Computed values

otherwise H-covered 4H-SiC(000-1), reaction Si2H6(g) → SiH3* + SiH3* (dissociative adsorption) at two neighbouring top atoms (bare C and bare C), 0.98 nm² cell; r2SCAN+rVV10; d(Si–C) in the product (shorter of the two new bonds) 1.87 Å; bond length d_Si–C in the reaction product (longer of two new bonds) 1.87 Å